Formula & Case & Functional & Remark & Result & measured \\
\hline
orthorhombic Hf$_3$AlN (001)/ilmenite-type CaSnO$_3$ (10$\bar{1}$4) stack & - & r2SCAN+rVV10 with HSE06 band edges & this method failed a lab check: a barrier's change between two metals on one substrate & electron barrier 0.08 eV; hole barrier 4.73 eV & - \\
TiO$_2$ (101) (rutile structure) with a Sb (0001) overlayer & - & r2SCAN+rVV10 with HSE06 band edges & - & electron barrier 0.50 eV & - \\
fcc Co (100)/tetragonal SnO (001) stack & - & r2SCAN+rVV10 with HSE06 band edges & this method failed a lab check: a barrier's change between two metals on one substrate & electron barrier -0.19 eV; hole barrier 0.43 eV & - \\
Dy/GaAs (100) interface & - & r2SCAN with HSE06 band edges & this method failed a lab check: a barrier's change between two contacts on one III–V crystal; this method failed a lab check: a barrier's change between two nitrides or other such compounds on Si or Ge; 4f levels left out & electron barrier 0.28 eV; hole barrier 0.94 eV & Dy on GaAs: Schottky barrier for electrons 0.85 eV (single crystal, (100) face, n-type, I-V) \\
Pm-3m ScPd3(100) on I-4 Cu2ZnSnSe4(100) & - & r2SCAN+rVV10 with HSE06 band edges & this method failed a lab check: a barrier's change between two metals on one substrate & electron barrier 0.31 eV; hole barrier 0.45 eV & - \\
WC-type ZrTe (10$\bar{1}$0)/orthorhombic PbZrO$_3$ (001) stack & - & r2SCAN+rVV10 with HSE06 band edges & this method failed a lab check: a barrier's change between two metals on one substrate & electron barrier 2.30 eV; hole barrier 1.24 eV & - \\
tetragonal TaAs (001)/cubic GaP (100) stack & - & r2SCAN+rVV10 with HSE06 band edges & this method failed a lab check: a barrier's change between two metals on one substrate & electron barrier 1.61 eV; hole barrier 0.61 eV & - \\
a-HfTiO$_4$ on InGaAs$_2$ & - & r2SCAN with hybrid band edges & a learned potential made the glass; this method failed its lab check & electron barrier 1.813 eV; hole barrier 2.796 eV & - \\
PtSi/Si (100) interface, with segregated Ge & - & r2SCAN with HSE06 band edges & this method failed its lab check & electron barrier 0.83 eV; hole barrier 0.29 eV & - \\
O as an interstitial at the interface of NiSi0.5Ge0.5(010) on Si0.5Ge0.5(001) & 1.62×10¹⁴ per cm² & r²SCAN & another sort of site lies lower; the Fermi level reaches a band edge; an idealized interface; this method failed its lab check & electron barrier 0.57 eV; hole barrier 0.03 eV & - \\
orthorhombic CaTi$_2$O$_4$ (001)/cubic RuSi (100) stack & - & r2SCAN+rVV10 with HSE06 band edges & this method failed a lab check: a barrier's change between two metals on one substrate & electron barrier 0.44 eV; hole barrier 0.25 eV & - \\
cubic ZrRu (110)/cubic CeO$_2$ (110) stack & - & r2SCAN+rVV10 with HSE06 band edges & this method failed a lab check: a barrier's change between two metals on one substrate & electron barrier 0.69 eV; hole barrier 2.78 eV & - \\
Lu on SiGe(001) & - & r2SCAN with HSE06 band edges & - & electron barrier 0.22 eV; hole barrier 0.81 eV & - \\
Ca5Si3 on Si(110), with segregated Sr & - & r2SCAN with HSE06 band edges & this method failed its lab check & electron barrier 0.58 eV; hole barrier 0.54 eV & - \\
BeCu/AlGaN$_2$ (10$\bar{1}$0) interface & - & r2SCAN with HSE06 band edges & this method failed its lab check & electron barrier 1.89 eV; hole barrier 2.29 eV & - \\
Sn(100) on ZrO2(110) (polar orthorhombic hafnia structure) & - & r2SCAN+rVV10 with HSE06 band edges & - & electron barrier 1.78 eV & - \\
MgAl$_2$O$_4$ (001) (spinel structure) with an Au (001) overlayer & - & r2SCAN+rVV10 with HSE06 band edges & - & electron barrier 3.35 eV & - \\
Zr5Si3 on Si(110), with segregated Pd & - & r2SCAN with HSE06 band edges & this method failed its lab check & electron barrier 0.62 eV; hole barrier 0.50 eV & - \\
hexagonal Sc$_5$Ge$_3$ (0001)/β-ZrMo$_2$O$_8$ (20$\bar{1}$) stack & - & r2SCAN+rVV10 with HSE06 band edges & this method failed a lab check: a barrier's change between two metals on one substrate & electron barrier 0.51 eV; hole barrier 3.82 eV & - \\
I-42m V3S(110) on P212121 BeO2H2(001) & - & r2SCAN+rVV10 with HSE06 band edges & this method failed a lab check: a barrier's change between two metals on one substrate & electron barrier 1.56 eV; hole barrier 6.04 eV & - \\
LaCu2 on 6H-SiC(000-1) & - & r2SCAN with HSE06 band edges & this method failed its lab check & electron barrier 1.96 eV; hole barrier 0.95 eV & - \\
cubic YPd$_3$ (110)/c-BN (110) stack & - & r2SCAN+rVV10 with HSE06 band edges & this method failed a lab check: a barrier's change between two metals on one substrate & electron barrier 2.76 eV; hole barrier 3.04 eV & - \\
tetragonal WB (001)/γ-Li$_3$PO$_4$ (100) stack & - & r2SCAN+rVV10 with HSE06 band edges & this method failed a lab check: a barrier's change between two metals on one substrate & electron barrier 3.34 eV; hole barrier 4.62 eV & - \\
ZrOs/SiGe (100) interface & - & r2SCAN with HSE06 band edges & this method failed its lab check & electron barrier 0.50 eV; hole barrier 0.53 eV & - \\